First-principles data

crystal  symmetry  method  result
Y3Fe  Cmcm  r²SCAN  average Bader volume of Y 24.8 Å³; average Bader volume of Fe 34.8 Å³
Pt$_{3}$PdCa$_{2}$As$_{4}$  P$\bar{4}$m2  r²SCAN  average Bader volume of Ca 13.9 Å³; average Bader volume of Pd 19.4 Å³; average Bader volume of Pt 23.2 Å³; average Bader volume of As 18.8 Å³
WCo$_{2}$Sr$_{3}$O$_{9}$  C2/m  r2SCAN+U  average Bader volume of Sr 15.5 Å³; average Bader volume of Co 7.5 Å³; average Bader volume of W 8.3 Å³; average Bader volume of O 12.4 Å³
In$_{3}$AgSc$_{4}$  P4/mmm  r²SCAN  average Bader volume of Sc 13.3 Å³; average Bader volume of Ag 26.8 Å³; average Bader volume of In 31.3 Å³
C$_{16}$H$_{15}$N$_{3}$S$_{2}$  P$\bar{1}$  r2SCAN+rVV10  average Bader volume of C 10.5 Å³; average Bader volume of H 6.4 Å³; average Bader volume of N 14.2 Å³; average Bader volume of S 26.9 Å³
Ba2NiRhGa6  R-3m  r²SCAN  average Bader volume of Ba 26.9 Å³; average Bader volume of Ni 17.4 Å³; average Bader volume of Rh 21.8 Å³; average Bader volume of Ga 20.2 Å³
Rb$_{8}$CmO$_{6}$  P$\bar{1}$  r2SCAN+rVV10  average Bader volume of Rb 25.3 Å³; average Bader volume of Cm 17.0 Å³; average Bader volume of O 18.2 Å³
PaLi$_{2}$Br$_{6}$  P$\bar{3}$1m  r2SCAN+rVV10  average Bader volume of Li 3.9 Å³; average Bader volume of Pa 20.5 Å³; average Bader volume of Br 38.2 Å³
Ba2InSi  Amm2  r²SCAN  average Bader volume of Ba 33.0 Å³; average Bader volume of In 40.5 Å³; average Bader volume of Si 40.7 Å³
Ag$_{4}$NiMg$_{5}$  P4/mmm  r²SCAN  average Bader volume of Mg 6.1 Å³; average Bader volume of Ni 25.2 Å³; average Bader volume of Ag 29.0 Å³
SrCr2O7  P42/nmc  r²SCAN  average Bader volume of Sr 17.0 Å³; average Bader volume of Cr 7.2 Å³; average Bader volume of O 16.8 Å³
Rh$_{2}$NiLa  R$\bar{3}$m  r²SCAN  average Bader volume of La 19.6 Å³; average Bader volume of Ni 13.0 Å³; average Bader volume of Rh 17.8 Å³